Simulation summary

When La3CAs (Pnma, #62) is calculated with DFT-r2SCAN, the enthalpy of formation is -0.83 eV/atom. When Rb7TlTe4 (R-3m) is calculated with DFT-r2SCAN, the net spin moment is 0.00 μB/atom. We ran r2SCAN+D4 on Li4Ge(C6H4O2N)(C6H4O3N)3·4H2O (P1, #1) and found that its modulus of rigidity is 8 GPa and its tensile modulus is 22 GPa. When SnMgF4 (Pnna, #52) is calculated with DFT-r2SCAN, the computed band gap is 3.32 eV. We ran DFT-r2SCAN on Rh2SiAs (Pmn2_1, #31) and found that its modulus of rigidity is 93 GPa and its tensile modulus is 241 GPa. When an antimony atom occupying a tellurium lattice site in ordered CuIn0.5Ga0.5TeSe (C2, #5) is calculated with r2SCAN+rVV10, against HSE06's band edges, the depth ΔE of the deepest defect level from the closer of Ec and Ev is 0.24 eV, the acceptor transition level relative to the valence band maximum is 0.24 eV, the classical capture barrier height in the configuration coordinate diagram is 1.70 eV and the acceptor-related emission peak energy is 0.67 eV. We ran DFT-r2SCAN on Al4La3SrO12 (R-3m, #166) and found that its incompressibility is 201 GPa. We ran r2SCAN+rVV10 on Sn5Nb16C12 (P-6m2, #187) and found that its mass per unit volume is 8.12 g/cm3, its signed distance to the hull of all other phases (positive above) is 27 meV/atom, its cohesive energy is 7.19 eV/atom and its D(EF) is 0.39 per eV per atom. When PtPdCd2Sm4O12 (R3, #146) is calculated with the study of doping limits (r2SCAN, against HSE06's band edges), the n-type doping limit below the conduction band minimum is 1.22 eV, the p-type doping limit relative to the valence band maximum is 0.76 eV and the minimum of the electron and hole doping limits is 0.76 eV. We ran DFT-r2SCAN on ZnHf (R-3m, #166) and found that its atomic volume is 17.6 Å³ per atom. When BiSrO2Cl (I4mm, #107) is calculated with r2SCAN+rVV10, the incompressibility is 46 GPa. When the (100) surface of BaAl4S7 (Pmn21) is calculated with DFT-r2SCAN, the surface energy γ is 0.59 J/m². When Tm12SbTe20 (P2/m, #10) is calculated with r2SCAN+rVV10, the enthalpy of formation is -1.45 eV/atom. We ran DFT-r2SCAN on Mg3Ag4TeO8 (R-3m, #166) and found that its mass per unit volume is 6.15 g/cm3, its signed distance to the hull of all other phases (positive above) is 16 meV/atom and its cohesive energy is 4.10 eV/atom. When Ba2PdH4 (P21/m) is calculated with r2SCAN+rVV10, the atomic volume is 17.3 Å³ per atom. When BeZn2CdTe4 (P-42m, #111) is calculated with r2SCAN+rVV10, the net spin moment is 0.00 μB/atom. When Sn2Ca5Te8 (Immm, #71) is calculated with DFT-r2SCAN, the net spin moment is 0.00 μB/atom. When Ti6MnC3O6 (P-31m, #162) is calculated with DFT-r2SCAN, the mass per unit volume is 4.47 g/cm3, the signed distance to the hull of all other phases (positive above) is 76 meV/atom, the cohesive energy is 6.65 eV/atom and the D(EF) is 0.24 per eV per atom. We ran r2SCAN+rVV10 on Hf2Pb2Ge11O30 (P-31m, #162) and found that its enthalpy of formation is -2.02 eV/atom. When Al2Te2Se (C222_1, #20) is calculated with DFT-HSE06, the computed minimum direct band gap is 2.48 eV and the computed SOC-corrected band gap is 2.31 eV. We ran DFT-r2SCAN on ordered CdGa0.5Al0.5AsS (P2_1, #4) and found that its enthalpy of formation is -0.68 eV/atom. We ran r2SCAN+rVV10 on In2SiO5 (P-1, #2) and found that its enthalpy of formation is -2.33 eV/atom. When Ti5ScN3(010) surface (Imma, #74) is calculated with DFT-r2SCAN, the surface energy γ is 1.92 J/m². We ran r2SCAN+rVV10 on InTlSe2 (P6_3/mmc, #194) and found that its modulus of rigidity is 23 GPa and its tensile modulus is 59 GPa.